First-principles data

Crystal & Space group & System & Functional & Result \\
\hline
tetragonal AgIn$_2$KS$_4$ & I$\bar{4}$2m & - & DFT-PBEsol & mean atomic volume 27 Å³/atom \\
AgAl4O7 & C2/m & compare: mixture & LDA against the same mixture relaxed again & energy above the competing phase assemblage in the local-density approximation 88 meV/atom \\
SrAc2O4 & I-42d & - & DFT-r2SCAN & density ρ 8.61 g cm⁻³; formation energy with respect to competing phases 75 meV/atom; E$_{coh}$ 6.23 eV atom⁻¹ \\
monoclinic Ba$_6$O$_{14}$Ti$_3$ & C2/c & - & r²SCAN+rVV10 & bulk modulus B$_0$ 105 GPa \\
rhombohedral As$_4$NiTe$_8$Zr$_8$ & R3m & - & DFT-r2SCAN & E$_{form}$ -1.1 eV atom⁻¹ \\
SrI2 & P-3m1 & (0001) surface & r²SCAN+rVV10 & surface energy γ 0.1 J/m^2 \\
rhombohedral GdRh$_3$ & R$\bar{3}$m & - & DFT-r2SCAN & E$_{form}$ -0.6 eV atom⁻¹ \\
monoclinic Ga$_{14}$MgN$_{16}$Tc & Cm & - & DFT-HSE06 & computed bandgap energy 1.8 eV \\